First-principles data

MoAl (Fd-3m) by DFT (PBEsol) -> electronic DOS in a window of about ±0.2 eV centered on the Fermi energy 0.279 states/eV per atom, modulus of rigidity (Hill average) 60.46 GPa, Hill Young's modulus EH 164.5 GPa, second-order elastic constant C11 225.8 GPa, second-order elastic constant C12 181.0 GPa, second-order elastic constant C44 114.4 GPa
YLiO2 (P6_3/mmc) by LDA+U -> direction-averaged hole mass mh (harmonic mean) 1.305 m₀, second-order elastic constant C11 201.9 GPa, second-order elastic constant C12 68.59 GPa, second-order elastic constant C13 54.10 GPa, second-order elastic constant C33 235.7 GPa